First-principles data

We ran PET-OMAD-S (machine-learned potential) on Ge4S3Te [C2/m] and found that its B0 is 65 GPa.

When RuZn6 [Fm-3m] is calculated with DFT (PBEsol), the B0 is 123 GPa.

We ran DFT (PBEsol) on BaLaPd2 [P4/mmm] and found that its B0 is 53 GPa.

We ran DFT (PBEsol) on ordered CuGe2Sb0.5As2.5 [Cm] and found that its B0 is 68 GPa.

We ran DFT (PBEsol) on AgCuZn2 [Pmmn] and found that its B0 is 122 GPa.

We ran DFT (PBEsol) on ordered NaIn0.5Al0.5Se2 [I-4] and found that its B0 is 26 GPa.

When Ge6Se5Te [C2/m] is calculated with DFT (PBEsol), the B0 is 64 GPa.

When Nb2Ru5Ir [Amm2] is calculated with PET-MAD-S 1.6 (machine-learned potential), the B0 is 231 GPa.